Calculated properties

BeCd2ZnSe4 in R3m
functional: r2SCAN
min. optical phonon freq. at Γ (imag. as negative): 27.38 cm^-1
mean clamped-ion dielectric constant: 6.309
directionally averaged long-wavelength refractive index: 2.512